Simulation summary

Calculations on free carriers (electrons) in CsLiSO$_4$ (space group Pnma, No. 62) with r2SCAN + spin-orbit coupling yield a peak relaxation-time-normalized power factor at 300 K of 3.0 ×10¹⁰ W/(m K² s), a peak relaxation-time-normalized power factor at 600 K of 8.2 ×10¹⁰ W/(m K² s) and a peak relaxation-time-normalized power factor at 900 K of 15 ×10¹⁰ W/(m K² s).
Calculations on free carriers (electrons) in KMg(NH)(NH$_2$) (space group Pnma, No. 62) with r2SCAN + spin-orbit coupling yield a peak relaxation-time-normalized power factor at 300 K of 2.7 ×10¹⁰ W/(m K² s), a peak relaxation-time-normalized power factor at 600 K of 7.3 ×10¹⁰ W/(m K² s) and a peak relaxation-time-normalized power factor at 900 K of 13 ×10¹⁰ W/(m K² s).